reaction Mo(N(CH3)2)2(NH2)* → Mo(N(CH3)2)2(NH)* + H* on Mo/N-terminated β-Mo2N(001)
functional: rev-vdW-DF2
transition-state N–H bond length for the bond being broken: 1.42 angstrom
modulus of the imaginary harmonic frequency of the transition structure on a rigid slab: 1273 cm⁻¹
q_ads(TS), net Bader charge: -0.73 e
ZPVE correction to the forward barrier height: -0.21 eV

gas-phase dissociative ionization e⁻ + B(OMe)3 → B(OMe)2⁺ + OCH3 + 2 e⁻
functional: B2GP-PLYP-D3(BJ)//ωB97X-D3(BJ)
remark: not checked against measurements
thermodynamic threshold (T = 0 K): 11.65 eV

the reaction Al(CH3CH(CH3)O)(CH3)* → Al(CH3CH(CH3)O)* + CH3* on Al-terminated Al3Ti(110)
functional: optB88-vdW//rev-vdW-DF2
remark: the same calculation in rev-vdW-DF2 missed its lab check; the top lies below the separated reactants or products
reaction barrier measured from the adsorbed reactant: 0.95 eV

RuAl(110) (clean surface), C atom (in C2H6Al; bonded to 3 H and Al, and to Ru of the surface) of reacted AlHMe2 (split into C2H6Al (on Ru) and H (on Ru)), at a coverage of 1.00/nm²
functional: r2SCAN on r2SCAN+rVV10 geometries
remark: other products may be lower
initial-state Bader charge of C (no core hole): -0.53 e
final-state partial charge on C from Bader analysis, including the charge of the core hole: -1.27 e
adsorbate Bader electron gain in the core-hole state (overstates charge transfer): 0.61

reduced-density amorphous InGaZnO₄ (ρ = 5.53 g cm⁻³), O atom (bonded to 2 In and 2 Zn; to 2 In and 1 Zn without the defect; 3.68 Å from the defect) at interstitial H (charge -1; as a hydroxyl; nearest metals Ga at 2.3 Å, Zn at 2.4 Å, Zn at 2.7 Å, Ga at 2.8 Å and In at 2.9 Å)
functional: HSE06 on r2SCAN geometries
remark: such values missed their lab check; a learned potential made the glass; metals trap two of the electrons, and in HSE06 such forms are almost never as stable as charge +1
C_Q(¹⁷O): 1.89 MHz

C atom occupying a grain-boundary interstice in hcp Ru, asymmetric 22° boundary, (10 9̄ 1̄ 7)/(5 1̄1 6 7), site no. 2 of 101 in order of increasing energy from a machine-learning potential, 0.84 solutes per nm²
functional: r2SCAN + Landauer transport
remark: this method missed its lab check on pure metals' clean boundaries; the solute changed the boundary's structure; may not be converged
ΔRA relative to the clean boundary: -0.020 fΩ m²
resistance-area product: 0.643 fΩ m²
R̄ (incident from (10 9̄ 1̄ 7) grain): 49.9 %
R̄ (incident from (5 1̄1 6 7) grain): 51.1 %
conductance per area from the Landauer formula: 0.7863 ×10¹⁵ S/m²

Heusler Pd2HfAl [Fm-3m], r2SCAN structure
functional: r2SCAN + Boltzmann transport with a constant mean free path
remark: this method missed its lab check; the lattice has imaginary phonons at 295 K in one or more functionals; the bands' parts of the mean Hall coefficient nearly cancel, so unequal scattering could change even its sign
nH(295 K) from the magnitude of the mean Hall coefficient: 50.8 ×10²² cm⁻³
Hall mobility per nm of mean free path at 295 K: 0.110 cm²/Vs

PdSe [P4₂/m, no. 84], geometry optimized at the r²SCAN level
functional: LAK + Boltzmann transport with a constant mean free path
remark: not checked against measurements; its Fermi surface is small, so slight doping could change this greatly; it has a gap, or nearly one, in some functional, so may be no metal
orbital magnetoresistance with the field perpendicular to the current (three-axis average, field × mean free path = 100 T nm): 2.9 %
orbital magnetoresistance with the field perpendicular to the current (three-axis average, field × mean free path = 1000 T nm): 200 %
orbital Δρ/ρ (B ∥ I, three-axis average, Bℓ = 100 T nm): 0.15 %
orbital Δρ/ρ (B ∥ I, three-axis average, Bℓ = 1000 T nm): 3.6 %